Task: estimate the r2SCAN+rVV10 result for a gain peak (mostly the Si-H stretch of SiH bonded to three Si) in the infrared difference spectrum (after less before, reacting groups only, field normal to the surface, 20 cm-1 line width) of the step O-H* + MoO2Cl2 → O-MoO2Cl* + HCl on Si(100)-(2×1), with one OH and one H on each dimer, and every OH on the same side of the row (1.2 nm² cell) (remark: not checked against measurements; this method's intensities are noisy on Si and Ge, and weak ones by twofold or more; the product may have lower forms).
Answer: IR intensity gain per cell, expressed as a single line of equal peak height 20 km/mol

Task: estimate the r2SCAN+rVV10 result for a gain peak (mostly the antisymmetric Si-H stretch of SiH2 bonded to I and O) in the infrared difference spectrum (after less before, reacting groups only, field normal to the surface, 20 cm-1 line width) of the step O-H* + SiH2I2 → O-SiH2I* + HI on hydroxylated (101) face of α-cristobalite SiO<sub>2</sub> with 4.9 OH nm⁻² present as single silanols (1.6 nm² supercell) (remark: not checked against measurements; the product may have lower forms).
Answer: IR intensity gain per cell, expressed as a single line of equal peak height 12 km/mol